## α-quartz SiO2 [P3221], B on Si's site next to interstitial K, charge +1, spin 1/2, about C1 symmetry, nucleus: Si with 4 O at 1.60 to 1.62 Å, 3.78 Å from the atom with the most spin
HSE06 results
net spin on the atom (in its Voronoi cell): 0.000 electrons
net d spin on the atom (in its PAW sphere): 0.001 electrons

## α-Al2O3 [R-3c], C on O's site next to Ga on Al's site, charge +1, spin 1/2, about C1 symmetry, nucleus: O with 3 Al at 1.81 to 1.98 Å and 1 Ga at 2.08 Å, 2.56 Å from the atom with the most spin
HSE06 results
remark: this charge is never the stable one
principal ¹⁷O hyperfine value (smallest in size): -9.15 MHz
principal ¹⁷O hyperfine value (middle in size): -9.19 MHz
principal ¹⁷O hyperfine value (largest in size): -40.4 MHz
core-polarization part of the isotropic ¹⁷O hyperfine coupling: 8.33 MHz

## hydrogen interstitial (H_i) in a-In-Sn-Zn-O with In:Sn:Zn = 3:1:2
HSE06 (relaxed in HSE06) results
remark: a learned potential made the glass; not checked against measurements
standard deviation over sites of the lowest single-hop barrier (charge +1, the proton moves to another O): 0.21 eV

## wurtzite ZnO doped with 25% Cd on the cation sites, -1% biaxially strained (0001) film, disorder represented by a single Zn36Cd12O48 SQS, concerted polarization flip through the flat-layered hexagonal structure
HSE06 on r2SCAN+rVV10 geometries results
calculated band gap (at the transition state): 2.26 eV

## decomposition of TaF5* to TaF4* + F* over aluminum-terminated Al3Ta(110) with preadsorbed iodine (2.9 atoms/nm²), surface cell area 1.4 nm²
harmonic transition-state theory on r2SCAN+rVV10//rev-vdW-DF2 results
remark: the same calculation in rev-vdW-DF2 missed its lab check on clean surfaces' barriers; an adsorbed state may be short-lived
log10 of the forward rate constant in s⁻¹ (200 °C): 11.8
log10 of the forward rate constant in s⁻¹ (300 °C): 11.9
log10 of the forward rate constant in s⁻¹ (400 °C): 12.1

## H3PO4-assisted hydrolysis of the Ge–Ge bond in the germanium cluster model Ge(GeH3)3-GeH3 in aqueous solution, extra explicit H2O: 3, etchant: 1 mol/L, pathway: direct, no adduct
ωB97M-V/SMD//B3LYP-D4 results
remark: this method missed its lab check; ωB97M-V's barriers for Ge and SiGe are far above those from measured etch rates
gas-phase electronic part of the Gibbs energy barrier at 25 °C: 163.0 kJ/mol
continuum solvation part of the Gibbs energy barrier at 25 °C: -37.5 kJ/mol
zero-point part of the Gibbs energy barrier at 25 °C: -4.3 kJ/mol
thermal enthalpy part of the Gibbs energy barrier at 25 °C: 2.0 kJ/mol
entropic (-TΔS) part of the Gibbs energy barrier at 25 °C: 53.5 kJ/mol

## the reaction Cu(P(CH3)3)(Cp)* → Cu(Cp)* + P(CH3)3* on Al-terminated θ-CuAl2(001) precovered with 21.9 Cu per nm², 1.83 nm² cell
r2SCAN+rVV10//rev-vdW-DF2 results
remark: the same calculation in rev-vdW-DF2 missed its lab check on clean surfaces' barriers; the layer has a lower arrangement that the search missed; the layer is metastable
energy of the transition state relative to the gas-phase reactant: -2.97 eV
energy of the transition state less that on the clean surface, both relative to the gas: -1.59 eV

## α-SnO [P4/nmm], N on O's site next to interstitial H, charge 0, C1 but nearly Cs symmetry, local vibrational mode: the highest of 4, mainly a stretch of N-H
r2SCAN results
isotope shift of the harmonic wavenumber (D in place of the defect's H): -889.2 cm-1
harmonic H/D wavenumber ratio (D in place of the defect's H): 1.369
isotope shift of the harmonic wavenumber (¹⁵N in place of ¹⁴N at the defect's N): -7.2 cm-1

## near-interfacial V_O defect containing 2 added F atoms, m-HfO2(001) on a-SiO2, defect depth 1.5 Å from interface 1, host m-HfO2
TASK results
remark: one site in one model; shallow levels aren't counted
stable charge with the Fermi level at the VBM of monoclinic HfO2: 0.00 e
stable charge with the Fermi level at the CBM of monoclinic HfO2: -1 e

## OH-terminated amorphous HfO2 (6.7 OH nm⁻²), C atom (in C6H17HfN2O; bonded to 3 H and N; one of 2 alike) of the adsorbed product of the step O-Hf(NEtMe)3* + H2O → O-Hf(NEtMe)2(OH)* + HNEtMe (earlier: Hf(NEtMe)4 binds at O-H and loses NEtMe as HNEtMe), surface concentration Γ = 0.84 nm⁻²
HSE06 ΔSCF on r2SCAN+rVV10 geometries results
remark: its lab check passed, but had no case like this; one small patch, and a learned potential made the glass; the product may have lower forms
core-level C 1s binding energy (from the vacuum level of the adsorbate-free surface, calibrated to one measured line): 289.67 eV

## V_N–Cl complex near the pseudomorphic Al0.25Ga0.75N/GaN(0001) interface, Ga-face GaN(0001)/Al0.25Ga0.75N, interface no. 1, 1.6 Å on the GaN side
HSE06 results
remark: one site in one model; shallow levels aren't counted
stable charge across the gap of GaN: 2 e

## reaction SiH3CH3* → CH3* + SiH3* on Si-terminated PtSi(011) (axes b < a < c) precovered with 3.8 CH3 per nm², surface cell area 1.58 nm²
RPBE//rev-vdW-DF2 results
remark: not checked against measurements
reaction energy (each species adsorbed separately): -1.12 eV